Calculated properties

formula & case & functional & remark & energy required to break the bond at T = 0 K [eV] \\
\hline
gas-phase dissociation ZnH(NHtBu) → ZnH + NHtBu & - & CCSD(T)//ωB97X-D3(BJ) & not checked against measurements & 3.61 \\
the gas-phase dissociation La(NH2)(OEt)2 → La(NH2)(OEt) + OEt & - & PBE0-D3(BJ)//ωB97X-D3(BJ) & not checked against measurements; a structure keeps a stray imaginary mode & 4.44 \\
gas-phase dissociation Hf(NHtBu)(OMe)3 → Hf(NHtBu)(OMe)2 + OCH3 & - & r2SCAN-D4//ωB97X-D3(BJ) & not checked against measurements & 4.88 \\
gas-phase dissociation Ir(Me-amd) → Ir + Me-amd & Me-amd: N,N'-dimethylacetamidinato & CCSD(T)//ωB97X-D3(BJ) & not checked against measurements; includes a large, rough spin-orbit shift & 3.18 \\
gas-phase dissociation Y(NMe2)2(OH) → Y(NMe2)(OH) + NMe2 & - & r2SCAN-D4//ωB97X-D3(BJ) & not checked against measurements & 3.25 \\
the gas-phase dissociation Ti(NMe2)3(SMe) → Ti(NMe2)2(SMe) + NMe2 & - & PBE0-D3(BJ)//ωB97X-D3(BJ) & not checked against measurements & 3.28 \\
gas-phase dissociation Ga(NH2)(NHtBu)2 → Ga(NH2)(NHtBu) + NHtBu & - & r2SCAN-D4//ωB97X-D3(BJ) & not checked against measurements & 3.28 \\
gas-phase dissociation SeMe(NiPr2) → Se(NiPr2) + CH3 & - & r2SCAN-D4//ωB97X-D3(BJ) & not checked against measurements & 1.86 \\
gas-phase dissociation Cu(nacnac)(OH2) → Cu(nacnac) + H2O & nacnac: N,N'-dimethyl-2,4-pentanediiminato & r2SCAN-D4//ωB97X-D3(BJ) & not checked against measurements & 0.34 \\
the gas-phase dissociation NbF5(NMe3) → NbF5 + NMe3 & - & B2GP-PLYP-D3(BJ)//ωB97X-D3(BJ) & not checked against measurements & 1.40 \\
gas-phase dissociation BMe2(dmae) → BMe(dmae) + CH3 & dmae: 2-dimethylaminoethoxo & B2GP-PLYP-D3(BJ)//ωB97X-D3(BJ) & not checked against measurements & 4.02 \\